{"compound": "trigonal Cu₂IrNi", "space_group": "P3m1, no. 156", "method": "DFT-PBEsol", "net magnetic moment μ [μB/atom]": 0.17}
{"compound": "orthorhombic IrMoO₅", "space_group": "Amm2, no. 38", "system": "under biaxial strain of +1.2% in the (001) plane", "method": "DFT-r2SCAN", "density of states N(E) averaged over approximately EF ± 0.2 eV [states/eV per atom]": 0.259, "E_strain [meV atom⁻¹]": 6.117, "mean in-plane stress σ∥ (positive = tensile) [GPa]": 6.429}
{"compound": "tetragonal Cu₁₀Hg₂S₁₃Sb₄", "space_group": "I4̄2m, no. 121", "system": "+2% biaxial strain in (001), no Poisson relaxation", "method": "DFT (LDA)", "calculated band gap [eV]": 0.19}
{"compound": "K2Li2TeSe3", "space_group": "P3m1", "system": "at 0.5 GPa", "method": "WC", "hole effective mass mh* harmonically averaged over directions [m_e]": 1.016}